Calculations on Ag-doped polar orthorhombic Hf₀.₅Zr₀.₅O₂ (Pca2₁) with Ag on 6.25% of cation sites and charge-compensating vacancies on 4.69% of O sites (stress-free, one quasi-random Hf15Zr15Ag2O61 cell) with r2SCAN+rVV10 yield a mean BEC of Ag of 1.29 e, a mean BEC of Hf of 5.19 e, a mean BEC of Zr of 5.31 e and a mean BEC of O of -2.62 e.
With ωB97M-V//r2SCAN+rVV10, we obtain for the reaction OH* + phenol → OPh* + H2O (surface group's replacement) on hydroxylated bixbyite In2O3(111), with 3.4 bridging OH per nm² (1.78 nm² cell) (remark: not checked against measurements; no saddle was found; the barrier from the intact adsorbed state is unknown; the product isn't quite the equation's) a max(E_j − E_i) over all states i and later states j of the reaction path, including the desorbed state of 1.16 eV.
With HSE06, we obtain for a pair made of a H interstitial and interstitial O (Hᵢ–Oᵢ) in monoclinic hafnia (net spin 1 μB at charge -2 and 0 μB at charge -3, in a metastable form at charge -2) (remark: one charge is never the lowest (negative U); the pair isn't bound at some charges; the host also self-traps holes; such barriers missed their lab check, and real ones can be far lower) a Marcus hole-capture barrier, q = -3 of 0.15 eV.
With DD-PBE0 on HSE06 geometries, we obtain for a Cr-for-Si substitution (CrSi) in disilicon dinitride oxide (Cmc2₁, #36) (charge +1, spin 1/2, about C1 symmetry, nucleus: Si with 1 O at 1.61 Å and 3 N at 1.70 to 1.77 Å, 3.0 Å from the atom with the most spin) an atomic spin population (Voronoi partitioning) of 0.007 electrons.
With transition-state theory with Eckart tunneling on CCSD(T)//ωB97X-D3(BJ), we obtain for the Pt(CH₂)(CH₃)(CO)₂ + H₂O abstraction channel of the gas-phase Pt(CH₃)₂(CO)₂ + OH reaction (remark: not checked against measurements; overstated, as the saddle lies below the reactants; its basis overbinds saddles with such heavy atoms, so the barrier is probably too low) a log10 k_HPL at 100 °C (k in cm³/molecule/s) of -13.0, a log10 k_HPL at 200 °C (k in cm³/molecule/s) of -12.9, a log10 k_HPL at 300 °C (k in cm³/molecule/s) of -12.8 and a log10 k_HPL at 400 °C (k in cm³/molecule/s) of -12.7.
Calculations on enol H(hfac) adsorbate on clean Ta(110) (coverage 0.81 per nm², intact) with r2SCAN+rVV10 yield a deformation energy of the substrate of 0.45 eV, a deformation energy of the adsorbate of 4.78 eV, an interaction energy (E_int) of the distorted fragments, adsorbate and surface of -9.93 eV and a nonlocal correlation contribution to the adsorption energy (dispersion) of -0.80 eV.
Calculations on the reaction Ru(acac)2(CO)2* → Ru(acac)(CO)2* + acac* on Al-terminated RuAl(100) precovered with 1.9 CH3CH(CH2)CH3 per nm² (1.61 nm² cell, acac: acetylacetonate) with harmonic transition-state theory on r2SCAN+rVV10//rev-vdW-DF2 (remark: the same calculation in rev-vdW-DF2 missed its lab check on clean surfaces' barriers; may be too fast, as any rise to the separated fragments isn't counted) yield a log10 of the forward rate constant in s⁻¹ at 200 °C of 11.5, a log10 of the forward rate constant in s⁻¹ at 300 °C of 12.0 and a log10 of the forward rate constant in s⁻¹ at 400 °C of 12.4.
With rev-vdW-DF2//r2SCAN+rVV10, we obtain for the reaction NH3 → NH2* + H* (dissociative adsorption) on clean rhodium (111) surface (0.99 nm² cell) (remark: r2SCAN+rVV10 missed its lab check on barriers; its electronic state is in doubt; r2SCAN+rVV10's magnetism here may be an artefact) an activation energy with respect to the adsorbed reactant of 1.37 eV, a ΔE_TS with reactants at infinite separation as reference of 0.24 eV and an E_a,rev of 1.20 eV.